| formula | symmetry | method | result |
|---|---|---|---|
| La3CuAl | C2/m | r2SCAN meta-GGA | number of electrons in occupied 3p states per Al atom 2.1; centroid of the occupied Al 3p PDOS (E_F = 0) -1.41 eV |
| BiKP2S7 | P21/c | r2SCAN+rVV10 | electron effective mass for density of states calculations 2.8 m0; effective conduction band density of states (300 K) 1.2e+20 per cm³; splitting between the lowest and second-lowest conduction bands 0.00 eV; effective hole mass 4.3 m0; hole density-of-states effective mass 7.1 m0; effective DOS N_v (T = 300 K) 4.8e+20 per cm³ |